{"formula": "monoclinic hafnia", "sg": "P2₁/c", "case": "defect pair of Ba replacing Hf and Sn replacing Hf (Ba_{Hf}–Sn_{Hf}), charge -1, spin 1/2, about C1 symmetry, nucleus: Hf with 7 O at 2.02 to 2.32 Å, 2.11 Å from the atom with the most spin", "xc": "PBEsol on HSE06 geometries", "remark": "the isotropic part lacks core polarization", "Hf-177 isotropic HFCC [MHz]": -9.04, "axial part (A∥ − A_iso)/2 of the ¹⁷⁷Hf hyperfine tensor [MHz]": 0.84}
{"formula": "amorphous Ga-Zn oxide (Ga:Zn = 1:2)", "case": "Zn atom (bonded to 3 O; to 4 O without the defect; 1.74 Å from the defect) at an O vacancy (charge 0; the missing O was bonded to 1 Ga and 2 Zn; nearest metals Zn at 1.3 Å, Ga at 1.6 Å, Zn at 1.7 Å, Zn at 3.4 Å and Ga at 3.5 Å)", "xc": "LAK on r2SCAN geometries", "remark": "such values missed their lab check; a learned potential made the glass", "⁶⁷Zn quadrupolar coupling constant C_Q [MHz]": -9.4}
{"formula": "amorphous InGaZnO_x (In/Ga/Zn molar ratio 2/3/1)", "case": "Ga atom (bonded to 4 O; 3.18 Å from the defect) at an O vacancy (charge 0; the missing O was bonded to 2 Ga and 1 Zn; nearest metals Ga at 0.9 Å, Ga at 2.0 Å, Zn at 2.2 Å, Zn at 2.9 Å and Ga at 3.2 Å)", "xc": "DFT-r2SCAN", "remark": "such values missed their lab check; a learned potential made the glass; includes a lasting rearrangement of the glass", "nuclear quadrupole coupling constant C_Q of ⁷¹Ga [MHz]": 15.6, "η_Q": 0.09}
{"formula": "OH-terminated α-cristobalite SiO₂(101) bearing 4.9 single Si–OH groups per square nanometer", "case": "Hf atom (in C8H19HfN2O2; bonded to 2 N and 2 O, and to 2 O of the surface) of the adsorbed product of the step O-Hf(NEtMe)3* + AcOH → O-Hf(NEtMe)2(OAc)* + HNEtMe (earlier: Hf(NEtMe)4 binds at O-H and loses NEtMe as HNEtMe), surface coverage 0.61 nm⁻²", "xc": "PBEsol ΔSCF on r2SCAN+rVV10 geometries", "remark": "its lab check passed, but had no case like this; its calibration, in a metal, may not carry over; the product may have lower forms; less sure for a transition metal in a compound", "binding energy E_b of the hafnium 4f7/2 level with respect to the vacuum level of the surface without adsorbates (calibrated to one measured line) [eV]": 20.78}
{"formula": "NH₃-facilitated reaction of water with SiH₂F-SiH₃ (a silicon cluster model) that breaks the Si–Si bond in aqueous solution", "case": "3 extra explicit H2O, [etchant] = 1 M, associative pathway", "xc": "DLPNO-CCSD(T)/CBS//B3LYP-D4 plus ωB97M-V/SMD solvation", "remark": "this method missed its lab check", "relative Gibbs energy of the pre-reactive complex (25 °C, separated reactants as zero) [kJ/mol]": 31.7, "relative Gibbs free energy of TS1 (Si-O bond forming and 2 H transfers, 25 °C, separated reactants set to zero) [kJ/mol]": 54.7, "ΔG for forming the first intermediate, an adduct, from the separate reactants at 25 °C [kJ/mol]": 29.1, "Gibbs free energy ΔG at 25 °C of the second transition state, in which the Si–Si bond breaks, referenced to infinitely separated reactants [kJ/mol]": 53.8, "relative free energy of the bond-cleaved second intermediate bearing a new group on its center (25 °C, sum of isolated reactants set to zero) [kJ/mol]": 38.7, "Gibbs free energy of the product complex relative to the separated reactants at 25 °C [kJ/mol]": -90.8}
{"formula": "amorphous In-Zn-O with In:Zn = 5:1", "case": "In atom (bonded to 5 O at 2.04 to 2.22 Å), quenched sample no. 3, free of defects", "xc": "r2SCAN with semicore states", "remark": "such values missed their lab check, which had only other elements; a learned potential made the glass", "C_Q (e²qQ/h) of ¹¹⁵In [MHz]": 273}
{"formula": "BN", "sg": "F-43m", "case": "Mn on B's site, charge +1, spin 1/2, about D2d symmetry, nucleus: B with 4 N at 1.54 to 1.57 Å, 2.62 Å from the atom with the most spin, mean of 8 alike", "xc": "r2SCAN on HSE06 geometries", "remark": "in a test radical the isotropic part was over 25% off the all-electron value", "isotropic component of the boron-11 hyperfine interaction [MHz]": 3.64, "A_dip(¹¹B) (A∥ = A_iso + 2A_dip) [MHz]": 1.50}
{"formula": "near-interface oxygen vacancy in a-Al₂O₃/a-SiO₂", "case": "distance from interface 1 into the amorphous Al₂O₃: 1.2 Å", "xc": "TASK", "remark": "one site in one model; a metastable level in HSE06; includes a wider rearrangement of the stack; an unsure charge correction; a lower structure may be missing; the same calculation in HSE06 missed its lab check", "(+2/+1) charge transition level above the VBM of amorphous Al₂O₃ [eV]": 4.00}
{"formula": "loss of one H atom from adsorbed HCOOH to the Mo(321) surface, leaving HCOO* and H*, at a CO precoverage of 9.0 per nm²", "case": "1.11 nm² of surface per periodic cell", "xc": "harmonic transition-state theory on rev-vdW-DF2", "remark": "this method missed its lab check on clean surfaces' barriers; the layer has a lower arrangement that the search missed; the search may have missed a lower arrangement of the layer; any barrier to entering the layer is left out", "decadic logarithm of the reactive sticking coefficient at 300 °C in the absence of blocking by the layer": 0.0}
{"formula": "hydroxylated α-Al₂O₃(0001) slab carrying 15.3 bridging OH groups per square nanometre", "case": "reaction O-H* + GeCl4 → O-GeCl3* + HCl (first ligand exchange), calculated in a cell of 1.37 square nanometers", "xc": "r2SCAN+rVV10", "slab HOMO energy vs. vacuum before reaction [eV]": -5.57, "lowest unoccupied orbital energy of the unreacted slab on the vacuum scale [eV]": -0.60, "position of the slab's highest filled level on the vacuum scale following the reaction and release of any volatile product [eV]": -6.11, "position of the reacted slab's lowest empty electronic state relative to E_vac after release of any product gas [eV]": -2.79}
{"formula": "thermal ALD cycle for RuAl on the Al-terminated (100) face of RuAl with RuO₄ in the first half-cycle and AlH₃(N(CH₃)₃) in the second", "case": "doses: 10 Pa for 2 s then 100 Pa for 10 s, with 5 s purges", "xc": "a mean-field microkinetic model on r2SCAN+rVV10//rev-vdW-DF2 (worse than guessing on published processes)", "remark": "this model missed its lab check; saturation is unsure, as dense layers rebuild the surface; no growth of RuAl, with solid Al2O3 favoured; that may be false, as this functional puts deposition too far uphill", "net areal density of Al atoms added per cycle at 200 °C [atoms/nm²]": 0.036, "net areal density of Ru atoms added per cycle at 200 °C [atoms/nm²]": 0.00}
{"formula": "gaseous RuHCl4I", "xc": "ωB97X-V", "remark": "spin-contaminated; a species has a lower, rearranged form", "electric dipole moment [D]": 2.23}
{"formula": "surface reaction HI* + O* → OH* + I* on the Si/Ti-terminated Ti₅Si₃(0001) surface", "xc": "optB88-vdW//rev-vdW-DF2", "remark": "not checked against measurements; the program warned about an electronic state; an adsorbed atom has sunk below the surface", "reaction energy with each species adsorbed separately [eV]": -0.92}
{"formula": "ZrO₂(-111) (monoclinic, clean surface)", "case": "C atom (in C3H5O2; bonded to 2 O and C) of reacted EtCOOH (split into C3H5O2 (on Zr) and H (on O)), surface coverage 0.75 nm⁻²", "xc": "r2SCAN ΔSCF on r2SCAN+rVV10 geometries", "remark": "not checked against measurements; other products may be lower", "initial-state part of the C 1s shift (relative to C bonded to 2 O and C in gaseous EtCOOH) [eV]": 0.62}
{"formula": "cubic Y2O3", "sg": "Ia-3", "case": "N on O's site next to a vacancy of O, charge -1, C1 symmetry, local vibrational mode: the only one", "xc": "HSE06 at r2SCAN's lattice", "remark": "its lab check passed, but had no case like this; may lie within the host's longitudinal optical band", "mode frequency (harmonic) [cm⁻¹]": 628}
{"formula": "reaction Ru(C2H5)Cp(CO)2* + O* → Ru(CH3CH)Cp(CO)2* + OH* on Ru(10-11)", "xc": "r2SCAN+rVV10//rev-vdW-DF2", "remark": "the same calculation in rev-vdW-DF2 missed its lab check; the barrier may be far too high, as the path may not begin at the reactant's lowest pose", "E_a relative to separately adsorbed reactants [eV]": 1.75}